formula & case & method & remark & stable charge state at the a-HfO$_2$ VBM [e] & equilibrium charge state at E$_F$ = E$_C$ in a-HfO$_2$ [e] \\
\hline
O vacancy near the amorphous HfO$_2$/amorphous SiO$_2$ interface & 5.5 Å into the amorphous HfO2 from interface 1, at a site bonded to 3 Hf & HISS & one site in one model; shallow levels aren't counted; a lower structure may be missing & 2 & 0.00 \\
interstitial H near the interface of amorphous HfO2 on amorphous Al2O3 & 4.5 Å into the amorphous HfO2 from interface 2, bonded to 1 O at charge +1, bonded to 2 Hf at charge -1 & HISS & one site in one model; shallow levels aren't counted & 1 & -1 \\